First-principles data

We ran HSE06 on a substitutional Sn impurity at the In site in InZnAg (P3m1, No. 156) (1 out of 9) and found that its density of states within about 0.4 eV of the Fermi level is 0.288 states/eV per atom.
We ran MS-PBEl on a substitutional Li impurity at the Ag site in AgRhMg4 (P4/mmm, No. 123) (1 out of 4) (remark: doubtful) and found that its density of states within about 0.4 eV of the Fermi level is 0.297 states/eV per atom.
We ran HSE06 on a substitutional In impurity at the Si site in Al6CoSi2 (P31m, No. 157) (1 out of 12) and found that its density of states within about 0.4 eV of the Fermi level is 0.198 states/eV per atom.
When V4SiSb2 (I4/mcm) is calculated with HSE06, the density of states within about 0.4 eV of the Fermi level is 0.572 states/eV per atom.
When CuRh (I4_1/amd, No. 141) is calculated with rVV10, the density of states within about 0.4 eV of the Fermi level is 1.183 states/eV per atom.
We ran PBEsol on a neutral vacancy on the Pd sublattice (12-fold site) in SnPd4 (Fdd2, No. 43) (30 atoms per supercell) and found that its density of states within about 0.4 eV of the Fermi level is 0.615 states/eV per atom.
When Au substituting for Ni in Zr2Ti3Ni2 (C2/m) (1 in 8) is calculated with AM05, the density of states within about 0.4 eV of the Fermi level is 1.185 states/eV per atom.
When a substitutional Zn impurity at the Al site (site 2 of 4) in Al4Ni3Co2Ti (P4mm, No. 99) (x_Zn = 25%) is calculated with r2SCAN, the density of states within about 0.4 eV of the Fermi level is 0.574 states/eV per atom.